formula & symmetry & theory & result \\
\hline
In1 Pd4 & #12 & r²SCAN & average Bader volume per Pd atom 16.2 Å³; average Bader volume per In atom 14.6 Å³ \\
Ba3TeS2 & P-3m1 & r2SCAN+rVV10 & bulk modulus 41 GPa \\
Y2Zn6Ge3 & P-62m & r²SCAN & imaginary part of the interband dielectric function at 0.5 eV 6.0; imaginary part of the interband dielectric function at 0.75 eV 9.7; imaginary part of the interband dielectric function at 1 eV 23; imaginary part of the interband dielectric function at 1.25 eV 22; imaginary part of the interband dielectric function at 1.5 eV 25; imaginary part of the interband dielectric function at 2 eV 39 \\
In2 Ir3 La5 & #199 & r²SCAN & La 5d electron count per atom (filled states) 2.1; La 5d-band center vs. EF (occupied states) -2.26 eV; La 4f electron count per atom (filled states) 0.2; La 4f-band center vs. EF (occupied states) -1.89 eV; Ir 5d electron count per atom (filled states) 8.0; Ir 5d-band center vs. EF (occupied states) -2.64 eV \\